Calculated properties

Task: estimate the RPBE result for the Al adatom on Al/V-terminated D022 Al3V(112) (unreconstructed surface) (remark: the same calculation in r2SCAN missed its lab check on pure metals' adatoms; the saddle point is unconfirmed; uses lower magnetic states in which it wasn't relaxed; this ideal face wouldn't be stable in equilibrium).
Answer: migration barrier along [11-1] 0.40 eV, activation energy for diffusion along [11-1] (formation + migration), stoichiometric crystal at 300 °C 1.08 eV, migration barrier perpendicular to [11-1] 0.34 eV, total activation energy of diffusion (E_form + E_mig), direction perpendicular to [11-1], stoichiometric crystal at 300 °C 1.01 eV and transition-state energy above the lowest-lying metastable state on the migration path across [11-1] 0.29 eV

Task: estimate the r²SCAN+rVV10//rev-vdW-DF2 result for the reaction MoO2(acac)2* + O* → MoO2(CH3C(O)CHC(CH2)O)(acac)* + OH* on Mo(111) (acac: acetylacetonate) (remark: the same calculation in rev-vdW-DF2 missed its lab check).
Answer: activation energy Ea (reference: reactants adsorbed separately) 0.70 eV

Task: estimate the rev-vdW-DF2 result for Al(C2H5)(acac) adsorbed on Al/Ir-terminated IrAl(110) (acac: acetylacetonate).
Answer: Bader charge on the adsorbate (net) -0.46 e, ΔΦ upon adsorption (1 adsorbate per 1.79 nm²) -0.48 eV and maximum harmonic vibrational wavenumber of the adsorbate 3030 cm^-1

Task: estimate the B2GP-PLYP-D3(BJ)//ωB97X-D3(BJ) result for gaseous NbCl4(SMe) (name: tetrachloro(methanethiolato)niobium) (remark: not checked against measurements).
Answer: VIE 9.68 eV, adiabatic ionization energy 8.79 eV, E(neutral) − E(anion) with both at the neutral equilibrium geometry 2.50 eV, EA_adiab 2.90 eV and vertical detachment energy of the anion 3.06 eV

Q: What does HSE06-D3(BJ)//r²SCAN+rVV10 give for the etch step (*O)3Ti(OH) + HCl(g) → (*O)3TiCl + H2O(g) (HCl replacing OH; Ti in place of the reacting Si atom) on (101) surface of α-cristobalite SiO₂ with a single-silanol density of 4.9 nm⁻² (cell area 1.63 nm²) (remark: r2SCAN+rVV10 missed its lab check on barriers; a higher saddle may lie on the way; the saddle covers only a later part of the step; the saddle covers only part of the step)?
A: The transition-state energy relative to the adsorbed products is 0.27 eV.

Q: What does DFT-PBEsol give for the perovskite modification of NdLuO₃ (monodomain Pnma crystal, T = 0 K, strain clamped at the stress-free state, pseudocubic axes with a ≤ b ≤ c)?
A: The smallest eigenvalue of the static dielectric tensor is 21.5, the intermediate principal value of the static permittivity tensor is 24.7 and the static relative permittivity εr (maximum principal value) is 29.0.

Task: estimate the harmonic transition-state theory on optB88-vdW//rev-vdW-DF2 result for the loss of one H atom from adsorbed CH₃CHCHC to the Ir(111) surface, leaving CH₂CHCHC* and H* (remark: the same calculation in rev-vdW-DF2 missed its lab check on barriers).
Answer: log10 of the forward rate constant in s⁻¹ at 200 °C 5.7, log10 of the forward rate constant in s⁻¹ at 300 °C 6.9, log10 of the forward rate constant in s⁻¹ at 400 °C 7.8 and log10 kb (s⁻¹ per site, unit coverages) at 300 °C 5.2

Task: estimate the r²SCAN+rVV10 result for a surface Zn atom (bonded to 3 O, and to Cl of the adsorbate; 1.6 Å below the adsorbate-free surface's top heavy atom) beside intact adsorbed TiCl4 on bare, unpassivated amorphous InGaZnO₄ (0.86 nm⁻² coverage) (remark: one small patch, and a learned potential made the glass).
Answer: smallest bond length d(Zn–O) 1.93 angstrom, Zn-O bond length (max) 2.01 angstrom and substrate–adsorbate bond distance d(Zn–Cl) 2.27 angstrom

Q: What does ωB97M-V//r²SCAN+rVV10 give for the reaction O-H* + HfCp2Cl2 → O-Hf(C5H5)2Cl* + HCl (HfCp2Cl2 = dichlorobis(cyclopentadienyl)hafnium) at a full inhibitor layer of (dimethylamino)trimethylsilane (bound by SiMe3(NMe2) + H* → SiC3H9* + C2H7N; 2.5 per nm²), less one molecule per cell, on amorphous HfO₂ with 6.7 OH/nm² (surface cell area 1.19 nm²) (remark: not checked against measurements; one patch of a glass that a learned potential made)?
A: The ΔE, separated reactants → separated products is -0.13 eV.

Q: What does r²SCAN-D4/SMD//B3LYP-D4 with no outer waters give for the aqueous conversion of [Fe(HCO3)(OH)(H2O)4]⁺ (octahedral, sextet, ligand bound by 1 O, protonated at O) to [Fe(HCO3)(OH)(H2O)3]⁺ (octahedral, sextet, ligand bound by 2 O, protonated at O) (balanced by liquid water; ligand, in any protonation state: carbonate) (remark: not checked against measurements)?
A: The ΔG°(25 °C) is 6.9 kJ mol⁻¹.

Task: estimate the DFT-r2SCAN result for the Σ17 (223)[1-10] symmetric tilt grain boundary in rock-salt TiC (remark: not checked against measurements; a lower structure may exist).
Answer: GBE 2.057 J m-2 and ΔV/A 0.27 angstrom

Q: What does DFT-HSE06 give for a Feᵢ center in corundum-type Ga₂O₃ (remark: a lower state may be missing; a further charge may be stable; this method missed its lab check)?
A: The highest thermodynamically stable charge state is 4 e and the lowest charge state that is stable is 0.00 e.

Q: What does DD-RSH-CAM give for a Se_O center in sinoite (Si₂ON₂)?
A: The zero-phonon transition energy for electron capture by the q = +1 defect is 6.51 eV, the Franck–Condon shift for electron capture at charge +1 is 1.06 eV, the mean phonon energy of the q → q − 1 electron-capture transition with q = +1 is 68 meV, the classical barrier for nonradiative electron capture in the +1 charge state is 6.97 eV, the emission peak energy for radiative electron capture in charge state +1 is 5.45 eV and the 300 K emission peak width (FWHM) for capture of a CBM electron by the +1 charge state is 0.68 eV.

Task: estimate the harmonic transition-state theory on RPBE//rev-vdW-DF2 result for the reaction Ru(CH3CH(CH2)CH3)F4* → RuF4* + CH3CH(CH2)CH3* on Al-terminated RuAl(100) (remark: only an estimate, as no saddle converged).
Answer: log10 of the forward rate constant in s⁻¹ at 200 °C -4.1, log10 of the forward rate constant in s⁻¹ at 300 °C -0.9, log10 of the forward rate constant in s⁻¹ at 400 °C 1.4 and log10 kb (s⁻¹ per site, unit coverages) at 300 °C -3.2

Q: What does DFT-PBEsol give for erbium-doped wurtzite GaN (50% of cation sites) (unstressed, one Ga₂₄Er₂₄N₄₈ SQS, uniform polarity inversion across the flat-layer hexagonal state) (remark: the same calculation in r2SCAN+rVV10 missed its lab check; real films switch at far lower fields)?
A: The Ec,int from the path's maximum slope, forward direction is 11.6 MV/cm and the theoretical intrinsic coercivity from the steepest slope of the polarization-reversal path, backward is 12.0 MV/cm.

Q: What does rev-vdW-DF2 give for Al(CH3CH(CH2)CH3)2(CH3CH(CH3)O) adsorbed on Al-terminated γ-TiAl(110) (remark: some starts fell apart, so it may be short-lived)?
A: The Al–O bond length in the adsorbate is 1.90 angstrom and the C–O bond length in the adsorbate is 1.47 angstrom.

Task: estimate the HSE06 on r²SCAN+rVV10 geometries result for a freestanding (-101)-oriented monoclinic Hf₀.₅Zr₀.₅O₂ (P21/c) thin film with a thickness of 8 cation layers (alternating Hf and Zr planes, +1.5% biaxial strain, clean surfaces) (remark: not checked against measurements; the k-mesh can miss a band edge).
Answer: ionisation potential averaged over the two faces 7.31 eV, EA (average of both surfaces) 1.63 eV and calculated electronic band gap (counting any surface states) 5.68 eV

Q: What does LAK give for La-substituted Al site in an a-Al₂O₃ stack with Mo(110) electrodes on both sides and 6.2 more O per square nanometre (5-fold O-coordinated site in a-Al₂O₃, 5.5 Å from the electrode's outermost plane at interface 1, 8.9×10¹³ cm⁻²) (remark: one site in one model; the defect moves or rebonds away from this site; includes a wider rearrangement of the stack; not checked against measurements)?
A: The formation energy at the electrode's Fermi level (against double hcp La and fcc Al) is -0.39 eV.

Task: estimate the DD-r²SCAN result for a vacancy of As next to a vacancy of Ga in zinc-blende GaAs (F-43m) (in its lowest form at each charge).
Answer: defect relaxation volume for q = 0 0.6 Å3, dE_f/dε for biaxial strain in the (001) plane, tension positive, q = 0 -3 meV/%, lowest slope of formation energy vs. tensile strain among defect orientations, uniaxial stress along [110], charge 0 -17 meV/% and strain derivative of the defect formation energy for uniaxial stress along [110] (tensile strain positive), charge state 0, maximum over defect orientations 14 meV/%

Q: What does ωB97M-V/SMD//B3LYP-D4 give for the silicon nitride wet-etch step in which aqueous H₃O⁺ breaks the Si-N bond of the model cluster Si(NH₂)₂F-NHSiH₃ by acid hydrolysis (explicit solvation by 6 further H2O, 1 mol dm⁻³ etchant, by an associative mechanism) (remark: this method missed its lab check)?
A: The complexation free energy at 25 °C (reactant complex minus separated reactants) is -1.6 kJ mol⁻¹, the activation free energy from the separated reactants to the first transition state (Si–O bond formation) at 25 °C is 9.1 kJ mol⁻¹, the free energy of intermediate 1 (adduct) at 25 °C with respect to the separated reactants is -16.0 kJ mol⁻¹, the ΔG(IM2) relative to isolated reactants (adduct, T = 25 °C) is -20.8 kJ mol⁻¹, the ΔG(separated reactants → TS3) at 25 °C with 2 H transfers in TS3 is -20.2 kJ mol⁻¹ and the ΔG(separated reactants → adduct IM3) at 25 °C is -62.8 kJ mol⁻¹.

Q: What does RPBE//r²SCAN+rVV10 give for the reaction Si3H8(g) → Si2H5* + SiH3* (dissociative adsorption) at two neighbouring atoms of a step's edge (bare Si and bare Si) on otherwise H-covered Si(001)-2×1 with unrebonded SB steps (4.73 nm² cell) (remark: not checked against measurements)?
A: The adsorption energy of the reactant before it reacts (negative values mean binding) is 0.50 eV and the energy change on going from the separated reactants to the product is -1.34 eV.

Q: What does r²SCAN+rVV10 give for HF adsorbed at 1.1 nm⁻² on fluorinated bixbyite In₂O₃(111) bearing 3.4 bridge-bonded F per nm² (1.78 nm² supercell) (remark: a rebuilt layer, which a real surface needn't reach)?
A: The mean atoms-in-molecules (AIM) charge by Bader partitioning for added F with In coordination number 1 is -0.75 e and the average F–In bond length of added F bonded to 1 In is 2.024 angstrom.

Task: estimate the r²SCAN+rVV10 result for N₂O adsorbed on the bare (111) facet of Pt (molecularly adsorbed at 0.94 per nm²) (remark: at best metastable, as a reacted form is lower in r2SCAN+rVV10).
Answer: Bader charge on the adsorbate (net, positive for electron loss) -0.02 e and adsorption-induced work function change -0.17 eV

Task: estimate the DFT-r2SCAN result for substitutional rhenium on an tungsten site in a-W₂N (mean of the per-site values) (remark: not checked against measurements; a learned potential made the glass).
Answer: E_f of the substitutional defect relative to bulk Re and bulk W -0.03 eV

Q: What does HSE06 + transition-state theory with a kT/h prefactor give for V_O near the Al₂O₃/GaN(0001) interface (1.1 Å into the amorphous Al2O3 from interface 1, the Ga face, (0001), of GaN against Al2O3, total charge +1, reaction: H in the O vacancy → the vacancy + H on a nearby anion) (remark: one path at one site in one model; not checked against measurements)?
A: The base-10 logarithm of the zero-point-corrected forward rate in s⁻¹ at 125 °C is -10.5, the base-10 logarithm of the zero-point-corrected forward rate in s⁻¹ at 400 °C is -0.7, the log10 of the backward rate constant in s⁻¹, including ZPE correction, at 125 °C is 6.6 and the log10 of the backward rate constant in s⁻¹, including ZPE correction, at 400 °C is 9.4.

Task: estimate the ωB97X-D3(BJ) result for the gas-phase reaction HF + cyclo[OSiH2OSiH2OSiH2OSiH2] → HOSiH2OSiH2OSiH2OSiH2F (second reactant: a molecular model of a siloxane ring of four Si; surface modeled: silica).
Answer: H···F distance for the cleaved bond in the product 2.15 angstrom, H–F Mayer bond order in the product (broken bond) 0.03, r_H–O (new bond, product geometry) 0.96 angstrom, BO_Mayer(H–O) of the new bond in the product 0.93, r_Si–F (new bond, product geometry) 1.61 angstrom and BO_Mayer(Si–F) of the new bond in the product 1.03

Q: What does DFT-r2SCAN give for an O atom (bonded to 4 In; 3.73 Å from the defect) at interstitial H (charge -1; as H on metal; nearest metals In at 1.8 Å, In at 2.0 Å, Ga at 2.8 Å, In at 3.0 Å and Ga at 3.7 Å) in amorphous In-Ga mixed oxide with a molar In-to-Ga ratio of 3:1 (remark: such values missed their lab check; a learned potential made the glass; usually not the lowest form at this charge)?
A: The C_Q (e²qQ/h) of ¹⁷O is -1.58 MHz and the quadrupole asymmetry parameter η is 0.51.

Q: What does DFT-HSE06 give for polar orthorhombic (Pca21) Hf0.5Zr0.5O2 with Cd on 3.12% of the cation sites and compensating vacancies on 1.56% of the O sites (stress-free, one quasi-random Zr16Hf15CdO63 cell) (remark: not checked against measurements)?
A: The calculated electronic band gap (counting any defect levels) is 4.78 eV.

Q: What does RPBE//rev-vdW-DF2 give for the loss of one H atom from adsorbed CH₃CH(C)NCHC to the Ni(111) surface, leaving CH₃C(C)NCHC* and H*?
A: The activation energy (Ea) relative to the adsorbed reactant state is 0.72 eV.

Q: What does PBE0-D3(BJ) give for the gas-phase reaction TaCl5(NH3) → TaCl5 + NH3 (remark: not checked against measurements)?
A: The BDE_298 is 114.1 kJ mol⁻¹ and the reaction entropy ΔSr (298 K, 1 bar) is 150 J/(mol K).

Q: What does PBE0-D3(BJ) give for the gas-phase reaction Hf(OtBu)4 + HF → HfF(OtBu)3 + tBuOH?
A: The transition-state imaginary wavenumber (magnitude) is 186 cm^-1, the d(F-H) of the breaking bond in the transition state is 1.079 angstrom, the d(Hf-O) of the breaking bond in the transition state is 2.074 angstrom, the r‡(O···H), forming is 1.275 angstrom and the r‡(Hf···F), forming is 2.376 angstrom.

Q: What does r²SCAN ΔSCF on r²SCAN+rVV10 geometries give for a surface Cu atom (bonded to 9 Cu, and to Cl of the adsorbate; level with the adsorbate-free surface's top heavy atom; one of 9 alike) beside reacted AsCl3 (split into As (on Cu) and 3 × Cl (on Cu)) on bare Cu(111) (coverage 1.14 per nm²) (remark: its lab check passed, but had no case like this; other products may be lower)?
A: The Cu 2p3/2 core-level binding energy relative to EF (calibrated against one experimental peak) is 932.59 eV, the Cu 2p3/2 CLS relative to the substrate component is -0.21 eV, the ΔBE_initial(Cu 2p3/2) vs. substrate peak is -0.35 eV and the final-state relaxation term in BE(Cu 2p3/2) − BE(substrate Cu 2p3/2) is 0.14 eV.